Calculated properties

Zr2Nb4C3 in P-3m1 by PET-OMAD-S (machine-learned potential) => elastic constant C44 31.66 GPa, Poisson's ratio (Hill average) 0.344, longitudinal speed of sound in a polycrystal 5.663 km/s, transverse speed of sound in a polycrystal 2.762 km/s, elastic Debye temperature 377.2 K
MgNb2Rh3 in P4/mmm by PET-OMat-S (machine-learned potential) => elastic constant C44 78.70 GPa, Poisson's ratio (Hill average) 0.335
Ag6InSb in P-6m2 by PET-OMat-S (machine-learned potential) => elastic constant C44 21.28 GPa, Poisson's ratio (Hill average) 0.402, longitudinal speed of sound in a polycrystal 3.128 km/s, transverse speed of sound in a polycrystal 1.267 km/s, elastic Debye temperature 158.7 K
Zn4Se3Te in R3m by Stillinger-Weber (force field) => elastic constant C44 24.77 GPa, Poisson's ratio (Hill average) 0.315, longitudinal speed of sound in a polycrystal 4.703 km/s, transverse speed of sound in a polycrystal 2.442 km/s, elastic Debye temperature 280.9 K
GaIn4As3P2 in R3m by PET-MAD-S 1.6 (machine-learned potential) => elastic constant C44 25.84 GPa, Poisson's ratio (Hill average) 0.294, Vickers hardness (empirical estimate) 4.343 GPa, longitudinal speed of sound in a polycrystal 4.368 km/s, transverse speed of sound in a polycrystal 2.361 km/s, elastic Debye temperature 263.9 K
MgPtSn in F-43m by DFT-PBEsol => elastic constant C44 35.53 GPa, Drude plasma energy (mean over directions) 7.201 eV, resistivity times mean free path, ρλ (mean over directions) 9.471 10⁻¹⁶ Ω m², Poisson's ratio (Hill average) 0.347, longitudinal speed of sound in a polycrystal 4.024 km/s, transverse speed of sound in a polycrystal 1.947 km/s
Ca2MgNAs in P4/mmm by DFT (LDA) => elastic constant C44 66.84 GPa, Poisson's ratio (Hill average) 0.181, longitudinal speed of sound in a polycrystal 6.824 km/s, transverse speed of sound in a polycrystal 4.257 km/s, elastic Debye temperature 530.6 K
InAl3B2Sb6 in P3m1 by PET-OMat-S (machine-learned potential) => elastic constant C44 22.79 GPa, Poisson's ratio (Hill average) 0.289, Vickers hardness (empirical estimate) 3.960 GPa, longitudinal speed of sound in a polycrystal 4.264 km/s, transverse speed of sound in a polycrystal 2.323 km/s, elastic Debye temperature 257.2 K